{"compound": "RhNaS2", "space_group": "P-3m1", "system": "(11-20)-oriented surface, 10.8 Å film", "method": "DFT-HSE06", "γ_surf [J m⁻²]": 1.08}
{"compound": "HfZr3Cr2Mn6", "space_group": "R3m", "method": "DFT-PBEsol", "electronic DOS in a window of about ±0.4 eV centered on the Fermi energy [states/eV per atom]": 1.038, "degree of spin polarisation around EF [%]": 18.57, "largest single-site spin moment (m_max) [Bohr magnetons]": 0.969, "mixing energy relative to Zr2CrMn3 and Hf2CrMn3 in the R-3m structure [meV per atom]": 0.544}
{"compound": "InGa2Sn", "space_group": "P4/nmm", "system": "(101) surface, 12.3 Å film", "method": "DFT-r2SCAN", "workfunction [eV]": 4.15}
{"compound": "Ni3AgSn3", "space_group": "Cm", "method": "PET-OMat-S (machine-learned potential)", "incompressibility [GPa]": 97}